Calculations on Sc2AlInN4 [C2] with PBEsol yield a ΔHf of -1.24 eV per atom. With PBE, we obtain for HfVN2 [P-6m2] a ΔHf of -1.24 eV per atom. With PBEsol, we obtain for Cu₄PdNiSn₂ [Pmm2, No. 25] a ΔHf of -0.15 eV per atom. With PBE, we obtain for ScFeSi3 [Cmmm] a ΔHf of -0.49 eV per atom. With MACE-MPA-0 (machine-learned potential), we obtain for ErNbO₄ (erbium niobate) [I4̄m2, No. 119] a ΔHf of -3.22 eV per atom. Calculations on Ta₃Zr₂C₅ [I4/mmm, No. 139] with PET-MAD-S 1.6 (machine-learned potential) yield a ΔHf of -0.86 eV per atom. With PET-OMat-S (machine-learned potential), we obtain for NbTa₅IrPt [Pmm2, No. 25] a ΔHf of -0.46 eV per atom. With PET-OMAD-S (machine-learned potential), we obtain for Sn₂GeSi₃N₈ [Pm, No. 6] a ΔHf of -0.53 eV per atom.